1. HfTi4C5 (I4/mmm), (110) surface, 8.7 Å film: HSE06 work function 4.41 eV
2. CaSn2 intermetallic, (10-10)-cut slab, about 12 Å thick, with Ge for the outermost Sn: PBEsol+D3(BJ) (remark: doubtful) work function 4.29 eV
3. BaPdP (I41md), (100) surface, 6.6 Å film: GGA-PBEsol work function 3.19 eV
4. LaNiAu2 intermetallic (Cmcm), (0 0 1) surface plane, 15.0 Å film: GGA-PBEsol work function 4.45 eV
5. CoPd2 (I4/mmm), (001) surface, 22.2 Å film: r²SCAN+rVV10 work function 4.79 eV
6. YSc4Pd5 intermetallic (P4/mmm), (1 1 0) surface plane, 9.4 Å film: HISS work function 3.42 eV
7. CaMg5Ag2 intermetallic (Immm), (1 0 0) surface plane, 9.0 Å film: HSE06 work function 3.16 eV
8. SrMgAg2Zn2 intermetallic (P-3m1), (11-20) surface plane, 9.0 Å film: GGA-PBEsol work function 3.70 eV
9. Nb5Ru6Pd intermetallic (Immm), (0 0 1) surface plane, 6.4 Å film: HSE06 work function 4.73 eV
10. TiNb2Mo3 intermetallic (Cmm2), (0 1 0) surface plane, 11.3 Å film: HSE06 work function 4.59 eV
11. CMo2Si(11-20) surface (P-6m2), 5.9 Å film: HISS work function 4.00 eV
12. NbPd7 intermetallic (I4/mmm), (1 0 0) surface plane, 7.8 Å film: HSE06 work function 4.78 eV
13. Hf2ZrTiTe8 (hafnium zirconium titanium telluride) (C2/m), 2D sheet, 1 layer: rVV10 work function 4.93 eV
14. Ti3Ru2 intermetallic (P4/mmm), (1 0 1) surface plane, 9.0 Å film: LDA work function 3.45 eV
15. La3PSe2(0 0 1) surface (Immm), 19.2 Å film: GGA-PBEsol work function 2.59 eV
16. Rh2B (rhodium boride) (Pnnm), (0 0 1) surface plane, 9.4 Å film: GGA-PBEsol work function 5.13 eV
17. Y2FeC2 (yttrium iron carbide) (C2/m), (0 0 1) surface plane, 11.3 Å film: r²SCAN+rVV10 work function 2.35 eV
18. BaCaGa intermetallic (P4/nmm), (1 0 1) surface plane, 17.2 Å film: GGA-PBEsol work function 2.43 eV
19. Ca2Ni2Ge (calcium nickel germanide), (100)-cut slab, about 9 Å thick (on the ordered crystal's own axes), with Ba for the outermost Ca: r²SCAN-L work function 1.96 eV
20. LaScNi2Si2 (lanthanum scandium nickel silicide) (P-3m1), (11-20) surface plane, 4.1 Å film: r²SCAN work function 3.39 eV
21. Ag3Cu intermetallic (P4/nmm), (1 0 1) surface plane, 8.4 Å film: GGA-PBEsol work function 4.44 eV
22. TaMoB (tantalum molybdenum boride) (Cmcm), (0 0 1) surface plane, 4.7 Å film: GGA-PBEsol work function 4.15 eV
23. MnNi4Ge (manganese nickel germanide) (C2/m), (1 0 0) surface plane, 11.2 Å film: r²SCAN work function 4.31 eV
24. AgCu2Zn3 intermetallic (P4/mmm), (1 1 0) surface plane, 6.0 Å film: HSE06 work function 4.45 eV
25. La2Zn3Al6 intermetallic (P-62m), (10-10) surface plane, 6.7 Å film: GGA-PBEsol work function 3.74 eV
26. V3Ru4Ni intermetallic (I4/mmm), (1 0 0) surface plane, 10.5 Å film: GGA-PBEsol work function 4.89 eV
27. Ti2NbCN2 (I4/mmm), (001) surface, 12.8 Å film: HSE12 work function 2.85 eV
28. Ta4CoSi (tantalum cobalt silicide) (P4/mcc), (1 0 1) surface plane, 7.7 Å film: GGA-PBEsol work function 4.34 eV
29. AsCoS(0 1 0) surface (Pmn2_1), 18.1 Å film: HSE06 work function 4.67 eV
30. Mg3RhCu2 intermetallic, (110)-cut slab, about 9 Å thick: GGA-PBEsol work function 4.01 eV
31. Au2CuIn intermetallic (I4/mmm), (1 0 0) surface plane, 4.2 Å film: LDA work function 4.46 eV
32. ZrFeNiSi2 (zirconium iron nickel silicide) (I-4m2), (1 0 0) surface plane, 7.4 Å film: HSE06 work function 4.26 eV